Calculated properties

| Compound | Space group | System | Method | Remark | Result |
|---|---|---|---|---|---|
| orthorhombic PtCoNi2Al4 | Amm2, #38 | - | DFT (PBEsol) | - | net magnetic moment μ 0.1 Bohr magnetons per atom |
| tetragonal LaCoGe | P4/nmm, #129 | spins antiparallel between neighbouring (110) planes | HISS | - | density of electronic states g(E) within roughly 0.4 eV on either side of the Fermi level 0.419 states/eV per atom; largest atomic spin magnetic moment 1.846 μ_B |
| hexagonal SrAg4Zn | P-6m2, #187 | (0001)-plane biaxial strain: +2% | DFT (PBEsol) | doubtful | density of electronic states g(E) within roughly 0.2 eV on either side of the Fermi level 0.441 states/eV per atom |
| thortveitite-type In2Si2O7 | - | (010)-plane biaxial strain: -3% | DFT (r2SCAN) | doubtful | orientationally averaged effective hole mass (harmonic average) 2.289 m0 |
| PbSi2 | P3m1 | - | SCAN | - | density of electronic states g(E) within roughly 0.4 eV on either side of the Fermi level 0.116 states/eV per atom |
| tetragonal FePd6Ru | P4/mmm, #123 | - | MACE-MPA-0 (machine-learned potential) | - | enthalpy of formation 0.0 eV per atom |
| Fe7Ir | I4/mmm | - | DFT (PBEsol) | - | net magnetic moment μ 2.2 Bohr magnetons per atom |
| B-Ta2O5 | C2/c, #15 | (100)-plane biaxial strain: +1% | DFT (r2SCAN) | doubtful | orientationally averaged effective hole mass (harmonic average) 4.254 m0 |